We ran r²SCAN on the (10-14) surface of CoCO3 in R-3c and found that its adsorption energy of the undissociated H2 molecule with the r²SCAN meta-GGA is -0.19 eV.

When O7Sc5(101) in C2/m, monoclinic is calculated with r²SCAN, the adsorption energy of the undissociated H2 molecule with the r²SCAN meta-GGA is -0.18 eV.

When the (10-14) surface of Sc2AsS in R-3m is calculated with r²SCAN, the adsorption energy of the undissociated H2 molecule with the r²SCAN meta-GGA is -0.17 eV.

When ordered Zr0.75Ti0.25O2(001) in I-42m, tetragonal is calculated with r²SCAN, the adsorption energy of the undissociated H2 molecule with the r²SCAN meta-GGA is -0.09 eV.

When sodium orthotitanate(011) in P-1, triclinic is calculated with r²SCAN, the adsorption energy of the undissociated H2 molecule with the r²SCAN meta-GGA is -0.14 eV.

When Cu7Ho3Si4(112) in C2/m, monoclinic is calculated with r²SCAN, the adsorption energy of the undissociated H2 molecule with the r²SCAN meta-GGA is -0.20 eV.